| Formula | System | Method | Remark | Segregation energy from the same sort of site in bulk Al3Sc (negative if bound) (most stable site) [eV] |
|---|---|---|---|---|
| H at an interstitial site of the Σ5(210)[001] STGB in Al3Sc (L12 structure) | number of solute atoms per unit GB area = 0.89 nm⁻² | r2SCAN | not checked against measurements | -0.47 |